formula, system, functional, remark, lower limit of log10 of the uptake rate on Cu(111) over that on SiO2 (150 °C), lower limit of log10 of the uptake rate on Cu(111) over that on SiO2 (250 °C), upper limit of log10 of the uptake rate on Cu(111) over that on SiO2 (150 °C), upper limit of log10 of the uptake rate on Cu(111) over that on SiO2 (250 °C)
clean (111) surface of copper in comparison with amorphous SiO₂ bearing 4.1 OH per square nanometer, "initial uptake of (cyclopentadienyl)trimethoxohafnium after the inhibitor (dimethylamino)trimethylsilane (100 Pa; a full layer wherever it stays), precursor at 10 Pa", transition-state theory on r2SCAN+rVV10 (no better than guessing on published processes), "this method missed its lab check on sticking probabilities; first steps on ideal surfaces, not a film's selectivity; one patch of a glass that a learned potential made; the limits are for a further step that takes 1 s or no time; the slab has a lower form; this approach missed its lab check on selectivity; uptake on SiO2 is rough", 16.9, 12.1, 18.5, 15.9